Computed values

* zincblende SiC, Ta substituting for C (Ta_C), charge state +3, off-site Ta (interstitial–vacancy-like), free-carrier scattering neglected, defect concentration 1×10²⁰ cm⁻³: PBEsol (partly with r²SCAN force constants) + T-matrix and Boltzmann transport (remark: the same calculation in r2SCAN missed its lab check on dopants that give free carriers; the defect's scattering is probably a little low; may not be converged in the phonon mesh) lattice thermal conductivity at 300 K (free paths limited by boundaries to 20 nm) 22.4 W/(m K), lattice thermal conductivity at 300 K (free paths limited by boundaries to 100 nm) 37.8 W/(m K), lattice thermal conductivity at 300 K (free paths limited by boundaries to 1000 nm) 50.9 W/(m K)
* ZnInGaO4 (R3m), Hf on Ga's site, ordered model, charge +1, no free-carrier scattering, 1e20 defects/cm³, averaged over directions: HSE06 (partly with r²SCAN force constants) + T-matrix and Boltzmann transport (remark: the same calculation in r2SCAN missed its lab check on dopants that give free carriers; the real, disordered material conducts heat much less well) lattice thermal conductivity at 300 K (with only the defect's mass change) 22.0 W/(m K)
* alpha-Ga2O3 (R-3c, no. 167), Y substituting for Ga (Y_Ga), uncharged defects at 1E20/cm3, mean over crystal directions: r²SCAN + T-matrix and Boltzmann transport (remark: this method missed its lab check) lattice thermal conductivity at 300 K (with only the defect's mass change) 16.2 W/(m K), lattice thermal conductivity at 300 K (with only the defect's force-constant change) 14.6 W/(m K)
* C (Fd-3m), Fe on C's site, neutral, 1e20 defects/cm³: r²SCAN + T-matrix and Boltzmann transport (remark: this method missed its lab check) lattice thermal conductivity at 300 K (with only the defect's mass change) 674 W/(m K), lattice thermal conductivity at 300 K (with only the defect's force-constant change) 1060 W/(m K)
* monoclinic HfO2 (P21/c), H on O's site, threefold O site, charge +1, no free-carrier scattering, 1e20 defects/cm³, averaged over directions: PBEsol (partly with r²SCAN force constants) + T-matrix and Boltzmann transport (remark: the same calculation in r2SCAN missed its lab check on dopants that give free carriers; the host's anharmonic force constants fit less well than usual) lattice thermal conductivity at 300 K (with only the defect's mass change) 13.1 W/(m K)
* AlN, C substituting for Al (C_Al), q = -1, C relaxed off-site, no electron–phonon scattering, defect density 1e20 cm⁻³, isotropic average: HSE06 (partly with r²SCAN force constants) + T-matrix and Boltzmann transport (remark: the same calculation in r2SCAN missed its lab check on dopants that give free carriers; the defect's scattering is probably a little low) lattice thermal conductivity at 300 K (with only the defect's force-constant change) 175 W/(m K)
* alpha-Al2O3 (R-3c), C on O's site, charge +4, C relaxed off the site, like an interstitial beside a vacancy, no free-carrier scattering, 1e20 defects/cm³, averaged over directions: HSE06 (partly with r²SCAN force constants) + T-matrix and Boltzmann transport (remark: the same calculation in r2SCAN missed its lab check on dopants that give free carriers; the defect's scattering is probably a little low) lattice thermal conductivity at 300 K (with only the defect's force-constant change) 24.3 W/(m K)
* GaAs, Ru substituting for Ga (Ru_Ga), q = +1, n_def = 1 × 10²⁰ cm⁻³, no scattering by free carriers: r²SCAN + T-matrix and Boltzmann transport (remark: this method missed its lab check on dopants that give free carriers; the defect's scattering is probably a little low) lattice thermal conductivity at 300 K (free paths limited by boundaries to 20 nm) 6.34 W/(m K), lattice thermal conductivity at 300 K (free paths limited by boundaries to 100 nm) 13.9 W/(m K), lattice thermal conductivity at 300 K (free paths limited by boundaries to 1000 nm) 25.8 W/(m K)